SnPbF₆ (R-3) by optB86b-vdW → volume per atom 13.6 Å³/atom
SnCoSc (Pnma), without spin polarization by r²SCAN → volume per atom 18.0 Å³/atom
In₃Ir₂Sr (P6/mmm) by r²SCAN → volume per atom 22.6 Å³/atom
VLiO₂ (P6₃/mmc), without spin polarization by r²SCAN → volume per atom 8.1 Å³/atom